Calculated properties

crystal  case  functional  remark  core-level Pt 4f7/2 binding energy (from the Fermi level, calibrated to one measured line) [eV]  core-level Pt 4f7/2 binding-energy shift (relative to the substrate's own line) [eV]  initial-state part of the Pt 4f7/2 shift (relative to the substrate's own line) [eV]  final-state (screening) part of the Pt 4f7/2 shift (relative to the substrate's own line) [eV]
bare Pt(111)  surface Pt atom (bonded to H and 9 Pt; level with the adsorbate-free surface's top heavy atom; one of 4 alike) beside reacted SiH3(NiPr2) (split into C6H14NSi (on Pt) and 3 × H (on Pt)), coverage 0.94 per nm²  r²SCAN ΔSCF on r²SCAN+rVV10 geometries  its lab check passed, but had no case like this; other products may be lower  70.88  -0.19  -0.39  0.20